First-principles data

Calculations on the reaction Ru(tmm)(CO)3 → Ru(tmm)(CO)2* + CO* (Ru(tmm)(CO)3 = tricarbonyl(trimethylenemethane)ruthenium) at a full inhibitor layer of methanethiol (bound by MeSH → CH3S* + ½ H2; 6.3 per nm²), less one molecule per cell, on bare Ru(0001) (1.57 nm² cell) with rev-vdW-DF2//r2SCAN+rVV10 (remark: not checked against measurements; a spectator ligand has slipped on or left its metal; the inhibitors move aside, over an unknown barrier) yield a reaction energy from the separated reactants to the adsorbed products of -1.35 eV.
With RPBE//r2SCAN+rVV10, we obtain for the reaction HfCp(OMe)3 → Hf(C5H5)(OMe)2* + OMe* (HfCp(OMe)3 = (cyclopentadienyl)trimethoxohafnium) on clean Mo(110) surface (1.12 nm² cell) (remark: not checked against measurements) an energy change from isolated reactants to adsorbed products, surface annealed of -0.73 eV.